{"formula": "ZrTaAlC", "sg": "Imm2", "xc": "DFT (r2SCAN)", "density of states within about 0.4 eV of the Fermi level [states/eV per atom]": 0.316, "energy of mixing from Ta2AlC and Zr2AlC in the P63/mmc structure [meV/atom]": -7.112}
{"formula": "D019 MoCo3", "case": "substitutional Ir impurity at the Mo site, 1 in 6", "xc": "DFT (r2SCAN)", "substitution energy [eV]": 0.12}
{"formula": "tetragonal ScRh2Si", "sg": "#139", "xc": "hybrid DFT (HSE06)", "calculated band gap [eV]": 0.00}
{"formula": "(010)-oriented monoclinic In2AlBSb4 surface", "sg": "#8", "case": "8.6 Å film", "xc": "hybrid DFT (HSE06)", "calculated band gap [eV]": 1.07}